At the r2SCAN+rVV10 level, tetragonal MoO$_{2}$(100) on a Ba$_{2}$ZrO$_{4}$(110) substrate shows a minimum distance across the interface d$_{min}$ of 1.87 angstrom and an interface dipole of 2.65 eV.

At the HSE06 + spin-orbit coupling level, MgS0.8125Se0.1875/Hg0.4375Zn0.5625S0.4375Se0.5625 on GaAs(001) shows a CBM of Hg$_{0.4375}$Zn$_{0.5625}$S$_{0.4375}$Se$_{0.5625}$ relative to MgS$_{0.8125}$Se$_{0.1875}$ of -1.492 eV, a VBM of MgS$_{0.8125}$Se$_{0.1875}$ relative to Hg$_{0.4375}$Zn$_{0.5625}$S$_{0.4375}$Se$_{0.5625}$ of -1.353 eV, a calculated energy gap of MgS$_{0.8125}$Se$_{0.1875}$ of 4.106 eV and a calculated energy gap of Hg$_{0.4375}$Zn$_{0.5625}$S$_{0.4375}$Se$_{0.5625}$ of 1.260 eV.